First-principles data

At the DFT-PBEsol level, a (110)-oriented half-Heusler NiMnSb surface (6.2 Å thick) shows a γ_surf of 1.45 J/m2.

At the DFT-HSE06 level, the (100) surface of In4GaAs5 [I-4] (14.2 Å film) (remark: doubtful: it includes the strain energy of another functional's geometry) shows a γ_surf of 0.85 J/m2.

At the HISS level, a (001)-oriented Sc2NO surface [C2/c] (8.9 Å thick) (remark: doubtful: it includes the strain energy of another functional's geometry) shows a γ_surf of 1.40 J/m2.

According to DFT-PBEsol, a (100)-oriented CsAgCl2 surface [P4/nmm] (9.9 Å thick) has a γ_surf of 0.19 J/m2.